Computed values

At the LDA level, neutral antisite nickel on the tin sublattice in UNi4Sn (F-43m) (24 atoms/cell) shows a DOS within ~0.4 eV of EF of 1.592 states/eV per atom and a maximum atom-resolved spin moment of 0.011 μB.
At the HSE level, a lead atom occupying a gallium lattice site in SrAg3Ga2 (P6/mmm) (sublattice concentration 1/12) shows a DOS within ~0.4 eV of EF of 0.391 states/eV per atom.
At the GGA-PBEsol level, Fe6PtNi5 (Cmmm) shows a DOS within ~0.4 eV of EF of 0.851 states/eV per atom, a near-EF spin polarization of -23.20 % and a maximum atom-resolved spin moment of 2.670 μB.
According to HSE03, TiNi2 (P63/mmc) has a DOS within ~0.4 eV of EF of 0.957 states/eV per atom.
According to TM, WRh3 (P63/mmc) has a DOS within ~0.4 eV of EF of 0.710 states/eV per atom.
According to LDA, a platinum atom occupying a cobalt lattice site in CoNi3Cu4 (P-4m2) (sublattice concentration 1/4) has a DOS within ~0.4 eV of EF of 1.114 states/eV per atom, a near-EF spin polarization of -46.26 %, a total magnetic moment per cell of 8.927 μB and a maximum atom-resolved spin moment of 1.617 μB.
According to r²SCAN, a gold atom occupying an iron lattice site in L12 FePd3 (sublattice concentration 1/8) has a DOS within ~0.4 eV of EF of 0.734 states/eV per atom, a near-EF spin polarization of -40.31 %, a total magnetic moment per cell of 30.83 μB and a maximum atom-resolved spin moment of 3.503 μB.
At the r²SCAN level, a palladium atom occupying a nickel lattice site (site 1 of 2) in PtNi2Cu3Al6 (P4mm) (sublattice concentration 1/8) shows a DOS within ~0.4 eV of EF of 0.244 states/eV per atom.